Task: estimate the GGA-PBE result for a two-dimensional (2D) nanosheet of Mo2S3Te (remark: doubtful).
Answer: EA 3.63 eV

Q: What does GGA-PBE give for a two-dimensional (2D) nanosheet of As3In2GaSe6Te3 (remark: doubtful)?
A: The EA is 4.05 eV.

Q: What does GGA-PBE give for a two-dimensional (2D) nanosheet of Zr3S4Se2?
A: The EA is 5.20 eV.

Task: estimate the GGA-PBE result for a two-dimensional (2D) nanosheet of tungsten ditelluride (-3% uniaxial strain along a shortest lattice vector).
Answer: EA 3.45 eV

Task: estimate the HSE06@PBE result for a two-dimensional (2D) nanosheet of Sn2SSe (+2.4% uniaxial strain along a shortest lattice vector, other dimensions held).
Answer: EA 3.38 eV

Q: What does GGA-PBEsol give for a two-dimensional (2D) nanosheet of As2SeS2?
A: The EA is 3.80 eV.

Task: estimate the GGA-PBEsol result for a two-dimensional (2D) nanosheet of TiSSe (on the lattice of SnSSe) (remark: doubtful).
Answer: EA 5.58 eV

Q: What does r2SCAN meta-GGA give for a sheet of SnPtS3Se (remark: doubtful)?
A: The EA is 5.05 eV.

Q: What does r2SCAN meta-GGA give for a two-dimensional (2D) nanosheet of Sn2ZrS6 (on the lattice of Sn2GeS6)?
A: The EA is 5.69 eV.

Task: estimate the r2SCAN+D3(BJ) result for a two-dimensional (2D) nanosheet of ScAsSe2Te (remark: doubtful).
Answer: EA 4.22 eV

Task: estimate the GGA-PBE result for a two-dimensional (2D) nanosheet of BiSbSe3 (-2% uniaxial strain along a shortest lattice vector).
Answer: EA 4.96 eV

Task: estimate the HSEsol result for a two-dimensional (2D) nanosheet of chromium triiodide.
Answer: EA 4.48 eV